## TiSnSSe$_3$ (Cm)
optB88-vdW results
atomic volume: 24.3 A^3/atom

## In$_4$GeS$_3$ (I4/mmm), +2% uniaxial strain along [100], other dimensions held
DFT-PBEsol results
lowest zone-centre optic mode frequency (negative when imaginary): 39.45 cm-1

## Hf4CuGaC2 (P-6m2)
SevenNet-0 (machine-learned potential) results
lowest zone-centre optic mode frequency (negative when imaginary): 38.31 cm-1

## NiGeSb (R-3m), on the lattice of NiSnSb
DFT (LDA) results
N(E) within ~0.2 eV of E$_F$: 0.611 states/eV per atom